DFT results

- CaGe₂Sn₃O₆ (Cm): MACE-MPA-0 (machine-learned potential) (remark: doubtful: the cell and its end members may not have kept one structure) enthalpy of mixing ΔH_mix from the P4mm end members CaSnO₂ and GeSnO₂ -38.48 meV/atom